NbTiGe in I4/mmm by GGA-PBEsol → c33 320.8 GPa, c44 77.48 GPa, isotropic Poisson ratio (VRH) 0.298, longitudinal sound velocity v_l (polycrystalline) 6.095 km/s, v_t (polycrystal) 3.271 km/s, Debye temperature from elastic wave velocities 431.6 K
Mg2GeSiAs4 in I-4, fixed Mg2SnSiAs4 cell by r²SCAN → calculated min. direct gap 1.307 eV
BeGa2SiN4 in I-42m by SevenNet-0 (machine-learned potential) → c44 158.0 GPa, isotropic Poisson ratio (VRH) 0.267, longitudinal sound velocity v_l (polycrystalline) 8.469 km/s, v_t (polycrystal) 4.776 km/s, Debye temperature from elastic wave velocities 734.2 K
SiSn in Cm, under 1.5 GPa by GFN1-xTB (tight binding) (remark: doubtful: this method may have relaxed the cell to another structure than the given one) → average volume per atom 25.6 Å^3/atom
NiWS4 in P2/c by BEEF-vdW → density of states N(E) averaged over approximately E_F ± 0.4 eV 0.614 states/eV per atom
Hf2SiN in P6_3/mmc by HSE → ΔH_f -1.13 eV/atom
RuRh2Ag in P4/mmm by mBEEF → density of states N(E) averaged over approximately E_F ± 0.2 eV 0.849 states/eV per atom, Fermi-surface average of v_F 4.862 10⁵ m/s
TiNiSi in P4/nmm, fixed ZrNiSi cell by r²SCAN → resistivity ρ at 300 K 54.9 uOhm cm
Ba2SrCa3As6 in R32 by PET-MAD-S 1.6+D3(BJ) (machine-learned potential) → v_t (polycrystal) 2.406 km/s, Debye temperature from elastic wave velocities 256.4 K
MgCd2HgS4 in I-42m, ε_biax = +1% in the (001) plane, all other strains zero by rev-vdW-DF2 → calculated min. direct gap 1.008 eV
nickel trialuminide (NiAl3) in C2/m by vdW-DF2 (remark: doubtful: it relaxed to a cell whose proportions differ from the given one's by over 8%; without LO-TO splitting) → maximum zone-center phonon frequency (no LO-TO splitting) 383 1/cm
VAgZn2 in P4/mmm by HSE → average volume per atom 14.8 Å^3/atom